cubic RhSbTe (P2_13)
functional: r²SCAN+rVV10
enthalpy of formation: -0.6 eV per atom